Computed values

DFT (PBE) gives SnZn3Hf4O12 (Im-3) (remark: doubtful: it includes the strain energy of another functional's geometry) a formation energy of -2.58 eV per atom.